compound & case & theory & remark & result \\
\hline
a-Si$_3$N$_4$ with 4.3 NH$_2$/nm² and 4.3 NH/nm² & MoO2Cl2 adsorbed on a full inhibitor layer of phenol (bound by phenol → C6H5O* + H*; 1.7 per nm²), less one molecule per cell,, 1.16 nm² surface unit cell & r²SCAN+rVV10 & one patch of a glass that a learned potential made; the slab has a lower form & closest Cl···H contact, Cl of the molecule to H of the surface 2.46 Å; closest O···H contact, O of the molecule to H of the surface 1.93 Å; closest Mo···N contact, Mo of the molecule to N of the surface 2.20 Å; vertical distance of the precursor's Mo above the undisturbed layer's highest heavy atom -2.7 Å; total Bader charge of the adsorbed molecule -0.25 e \\
amorphous Al$_2$O$_3$ surface with an OH density of 7.2 nm⁻² & MoCl5 adsorbed on a full inhibitor layer of hexafluoroacetylacetone (enol) (bound by Hhfac + OH* → C5HO2F6* + H2O; 2.7 per nm²), less one molecule per cell,, 1.11 nm² surface unit cell & r²SCAN+rVV10 & one patch of a glass that a learned potential made; the slab has a lower form & closest Cl···H contact, Cl of the molecule to H of the surface 2.30 Å; closest Mo···O contact, Mo of the molecule to O of the surface 2.17 Å; vertical distance of the precursor's Mo above the undisturbed layer's highest heavy atom -2.1 Å; total Bader charge of the adsorbed molecule -0.10 e \\
amorphous SiO$_2$ surface with an OH density of 4.1 nm⁻² & dichlorobis(cyclopentadienyl)hafnium adsorbed, 1.45 nm² surface unit cell & r²SCAN+rVV10 & one patch of a glass that a learned potential made; the reference surface relaxed to a lower form; the slab has a lower form & closest Cl···H contact, Cl of the molecule to H of the surface 2.09 Å; total Bader charge of the adsorbed molecule 0.07 e \\
amorphous HfO$_2$ surface with an OH density of 6.7 nm⁻² & HfCl4 adsorbed on a full inhibitor layer of butylamine (bound by BuNH2 + OH* → C4H10N* + H2O; 4.2 per nm²), 1.19 nm² surface unit cell & r²SCAN+rVV10 & it binds more strongly between the inhibitors; one patch of a glass that a learned potential made & closest Cl···H contact, Cl of the molecule to H of the surface 2.27 Å; minimum Hf(molecule)–N(inhibitor) distance 2.23 Å; vertical distance of the precursor's Hf above the undisturbed layer's highest heavy atom -1.6 Å; total Bader charge of the adsorbed molecule -0.15 e \\
amorphous Ta$_2$O$_5$ surface with an OH density of 4.7 nm⁻² & HfCl4 adsorbed on a full inhibitor layer of (dimethylamino)trimethylsilane (bound by SiMe3(NMe2) + H* → SiC3H9* + C2H7N; 3.9 per nm²), less one molecule per cell,, 1.27 nm² surface unit cell & r²SCAN+rVV10 & one patch of a glass that a learned potential made; the slab has a lower form & closest Cl···H contact, Cl of the molecule to H of the surface 2.10 Å; closest Hf···O contact, Hf of the molecule to O of the surface 2.19 Å; vertical distance of the precursor's Hf above the undisturbed layer's highest heavy atom 0.0 Å; total Bader charge of the adsorbed molecule -0.06 e \\